DFT results

When the (110) surface of beta-LiPb (space group Pm-3m) (12.4 Å film) is calculated with GGA-PBEsol, the DOS within ~0.2 eV of E_F is 0.339 states/eV per atom.

We ran GGA-PBE on a slab model of the (111) surface of Pt (about 12 Å thick, with Al for the outermost Pt) and found that its DOS within ~0.2 eV of E_F is 0.632 states/eV per atom.